Computed values

Calculations on Fe5Co2PdNi2 (space group P4/mmm) with GGA-PBE yield a net spin moment of 1.9 μ_B/atom.

Calculations on Sr3Nb2CrO9 (space group P-3m1) with r²SCAN yield a largest local magnetic moment (spin contribution) of 2.630 Bohr magnetons.

With WC, we obtain for AgInCuSn (space group Pmn2_1) a density of states within about 0.2 eV of the Fermi energy of 0.359 states/eV per atom.

With GGA-PBE, we obtain for Hf2As2S (space group P-3m1) a frequency of the lowest Γ-point optical mode (negative values denote imaginary frequencies) of 33.60 cm^-1.

With PBE+D3(BJ), we obtain for B2NP (space group C2/m) (at 1 GPa) a distance from nitrogen to the furthest atom in its first coordination sphere of 1.546 angstrom and a ΔV/V0 of -2.917 %.

With LDA, we obtain for CdFeO2 (space group P4/mmm) a frequency of the lowest Γ-point optical mode (negative values denote imaginary frequencies) of 121.4 cm^-1.

With r²SCAN, we obtain for LiTiZr2 (space group Pmm2) (at 6 GPa) a density of states within about 0.2 eV of the Fermi energy of 1.176 states/eV per atom and a mean Fermi velocity ⟨vF⟩ of 2.562 10⁵ m/s.

Calculations on OsSnO (space group Pmn21) with mBJ yield an electron effective mass of 0.72 mₑ.

With SevenNet-0+D3(BJ) (machine-learned potential), we obtain for PbLaScO4 (space group I4mm) a ΔEf of -2.9 eV/atom.

Calculations on Hf2ZrSiO8 (space group R3m) (with the lattice vectors of Hf2ZrTiO8) with r²SCAN yield an electron effective mass of 1.42 mₑ.

Calculations on K4CuAgP2 (space group C2/m) (+1% biaxial strain in the (100) plane) with GGA-PBEsol yield a distance from potassium to the furthest atom in its first coordination sphere of 4.038 angstrom and an εzz (z normal to the (100) plane) of -0.712 %.

Calculations on rutile HfO2 (space group P4_2/mnm) (+2% axial strain in the [110] direction) with GGA-PBEsol yield a harmonic mean of the directional hole effective masses of 2.041 mₑ, an E_strained − E_unstrained of 5.828 meV per atom and a uniaxial stress (tension positive) of 7.784 GPa.